First-principles data

1. monoclinic C<sub>6</sub>H<sub>4</sub>Br<sub>2</sub>O<sub>2</sub>S (Pc, #7), (001) in-plane biaxial strain of -1%: r²SCAN+D3(BJ) electron effective mass m* 1.01 m_0
2. Cs3Rb2CuSbP (R3m): HSE06 hybrid DFT theoretical minimum vertical band gap 1.900 eV, directional harmonic mean hole mass ⟨1/m<sub>h</sub>*⟩⁻¹ 1.131 m_0
3. rhombohedral SnPS<sub>3</sub> (R-3, #148): HSE06 hybrid DFT theoretical minimum vertical band gap 2.394 eV
4. LaFeIrSn2 (I-4m2): PBEsol+DMFT (remark: not the ground state) maximum PM-phase persistent d-shell moment 1.930 μ_B, largest equal-time local magnetic moment of any d shell 2.396 μ_B, quasiparticle mass enhancement factor m*/m<sub>b</sub> 3.289
5. tetragonal Ag<sub>2</sub>CaSi<sub>2</sub> (I4/mmm, #139), (100) in-plane biaxial strain of +1.2%: DFT (PBEsol) mean atomic volume 18.8 A^3/atom
6. Y4BSeS2 (Imma), Imma order with 46% unlike pairs: r2SCAN meta-GGA DOS within ~0.4 eV of E<sub>F</sub> 0.277 states/eV per atom, energy per atom referenced to the Cmmm atomic arrangement 44.19 meV per atom
7. trigonal Pb<sub>4</sub>Hg<sub>2</sub>SeTe<sub>5</sub> (P3m1, #156): BEEF-vdW mean atomic volume 44.2 A^3/atom
8. monoclinic ZnMgSSe (P2/m, #10): DFT (PBEsol) mean atomic volume 17.9 A^3/atom